At the LAK on r²SCAN geometries level, a Zn atom (bonded to 5 O at 1.91 to 2.48 Å) in amorphous GaZnO_x (Ga/Zn = 1/5) (non-defective cell, melt-quench realization 3) (remark: such values missed their lab check; a learned potential made the glass; the sign means little, as η is near 1) shows a QCC C_Q for Zn-67 of 23.1 MHz.

At the r²SCAN on HSE06 geometries level, a tin-on-hafnium substitution paired with a tungsten-on-hafnium substitution in monoclinic HfO2 (-2 charge state, S = 1, near-C1 symmetry) shows a spin population summed over all Hf atoms of 0.09 electrons, a spin population summed over all O atoms of 0.46 electrons, a spin population summed over all Sn atoms of 0.00 electrons and a spin population summed over all W atoms of 1.44 electrons.

At the rev-vdW-DF2 level, the band of the antisymmetric C-H stretch of CH2 bonded to two C (2 modes per cell) at the reacting site after the step O-H* + Ir(MeCp)(chd) → O-Ir(chd)* + MeCpH (chd = 1,3-cyclohexadiene) on (101)-oriented alpha-cristobalite SiO2 with 4.9 Q3 Si-OH surface sites per nm² (1.6 nm² surface cell) (remark: the product may have lower forms) shows a mean length of the bonds involved in the stretch of 1.102 Å.

According to rev-vdW-DF2//r²SCAN+rVV10, the removal of one surface atom as H2O(g) on hexagonal La2O3(0001) dosed from the pristine state to 11.6 adsorbed HCl per nm² (1.20 nm² supercell) (remark: not checked against measurements; a rebuilt layer, which a real surface needn't reach; an upper bound) has a minimum removal energy over the sites sampled, any ligands coming from the surface of 1.15 eV.

At the detailed balance with unit sticking on optB88-vdW//rev-vdW-DF2 level, adsorbed CH3OH on Al/Ru-terminated RuAl(110) (remark: the same calculation in rev-vdW-DF2 missed its lab check on binding energies) shows a base-10 logarithm of the desorption rate constant in s⁻¹ at 200 °C of 9.1, a base-10 logarithm of the desorption rate constant in s⁻¹ at 300 °C of 10.2 and a base-10 logarithm of the desorption rate constant in s⁻¹ at 400 °C of 11.0.

At the r²SCAN+rVV10 on rescaled rev-vdW-DF2 geometries level, a single In-for-Ti substitution 4.6 Å deep in the Si/Ti-terminated C54-TiSi2(131) slab (shortest axis a, longest axis c) (remark: the same calculation in rev-vdW-DF2 missed its lab check on pure metals) shows an E_form(In_Ti) with respect to InH3(g) − 3/2 H2(g) and solid Ti of 1.87 eV.

At the PBEsol level, intergranular diffusion of H along the Σ5 (001) twist grain boundary of fcc Rh (remark: the same calculation in r2SCAN missed its lab check) shows a diffusion activation energy along [310], including any defect formation of 0.28 eV, a diffusion activation energy along [-130], including any defect formation of 0.28 eV, an activation energy in the easiest direction minus the bulk value of -0.21 eV and an activation enthalpy of s·δ·Dgb relative to volume diffusion, lowest-energy direction of -0.43 eV.

According to harmonic transition-state theory on optB88-vdW//rev-vdW-DF2, the reaction Ir(Cp)* + O* → Ir(cyclo[CCHCHCHCH])* + OH* on Ir(111) (remark: the same calculation in rev-vdW-DF2 missed its lab check on barriers; an adsorbate's ring lies on the surface, and has nearly left its metal) has a log10 of the reverse rate constant in s⁻¹ at 300 °C, per site at unit coverages of 6.2.

At the HSE06 on r²SCAN geometries level, substitutional Mg on the Ga site at the Ga-core 30° Shockley partial in GaP (F-43m, No. 216) (Burgers vector 1/6⟨112⟩, line along ⟨110⟩, glide plane (111), core structure: glide set, with its core atoms paired along the line, one defect per 15.4 Å of line) (remark: the same calculation in r2SCAN missed its lab check in Si; includes the potential of a charged line, which depends on the cell) shows an Eb to the dislocation (q = -1, Eb > 0 attractive) of 0.23 eV.

According to DD-r²SCAN, a gold substitutional paired with an antimony substitutional in Si (most favourable atomic arrangement for each defect charge) (remark: the spin is unsure) has a minimum principal component of the elastic dipole tensor for q = 0 (positive = expansive) of -1.0 eV, a second-largest principal component of the elastic dipole tensor for charge state 0 (positive if the defect expands the lattice) of 13.2 eV and a highest principal component of the elastic dipole tensor, P_max (charge state 0, positive for expansion of the host) of 14.1 eV.

According to HSE06-D3(BJ)//r²SCAN+rVV10, the etch step (*Ge)2Ge(OH)2 + HF(g) → (*Ge)GeF(OH)2 + *GeH (HF breaking the Ge-Ge back bond; once the site has reacted with 1 H2O) on Ge(100)-(2×1):H with one H per dimer atom (cell area 1.28 nm²) (remark: r2SCAN+rVV10 missed its lab check on barriers) has an Ea (from the adsorbed state) of 2.06 eV, an ETS (relative to separated reactants) of 1.53 eV and an Ea (reverse) of 1.54 eV.

At the PBEsol on HSE06 geometries level, a silicon-on-aluminum substitution paired with a zinc-on-aluminum substitution in alpha-Al2O3 (R-3c, No. 167) (charge -1, spin 1/2, about C1 symmetry, nucleus: O with 3 Al at 1.80 to 1.92 Å, 2.32 Å from the atom with the most spin) (remark: this charge is never the stable one) shows an isotropic hyperfine parameter a for ¹⁷O of -91.5 MHz, an anisotropic ¹⁷O hyperfine coupling constant b (A∥ = a + 2b) of -10.1 MHz, a ¹⁷O NQCC of 2.36 MHz and a site spin magnetisation (Voronoi-cell integration) of 0.079 electrons.

According to r2SCAN, a fluorine-on-nitrogen substitution paired with a zinc-on-gallium substitution in GaN (in the q = -1 charge state) (remark: such values missed their lab check, which had only other elements) has an initial-state Ga 2p BE shift vs. pristine bulk (one atom, 3.9 Å from defect center) of -0.38 eV, an initial-state Ga 2p BE shift vs. pristine bulk (one atom, 4.0 Å from defect center) of -0.51 eV and an initial-state Ga 2p BE shift vs. pristine bulk (one atom, 4.2 Å from defect center) of -0.36 eV.

According to rev-vdW-DF2, Al(CH3)3 adsorbed on Al/Rh-terminated RhAl(110) precovered with 7.9 CH3 per nm² (1.01 nm² cell) (remark: this method missed its lab check on clean surfaces; an adsorbed state may be short-lived) has a chemisorption or physisorption energy (negative if bound) of -0.53 eV.

At the PBEsol level, Mg at the coincidence-site interface joining Mo(110) to TiN(001) (A = 0.84 nm² per solute, coincidence lattice of 12:10 surface meshes, azimuthal rotation 26.2°, TiN strained by -1.9% and -4.1%) (remark: the same calculation in r2SCAN missed its lab check; an idealized interface, with no sites tried inside the TiN; the fracture surfaces are metastable) shows a Rice-Wang change in work of separation per solute atom, solute on the TiN fracture surface (negative if embrittling) of 1.04 eV.

According to HSE06, Si adsorbed on free-standing monolayer 1T-HfS2 (remark: such sites, shapes and spins missed their lab check) has a height of the Si atom above the outermost atomic plane (q = +1) of 1.26 Å, a Bader (QTAIM) charge of the Si atom, q = +1 of 1.28 e, a M_tot (spin only, q = 0) of 0.0 Bohr magnetons, a d(Si–S) to the nearest neighbour at q = 0 of 2.44 Å, a height of the Si atom above the outermost atomic plane (q = 0) of 1.21 Å and a Bader (QTAIM) charge of the Si atom, q = 0 of 0.78 e.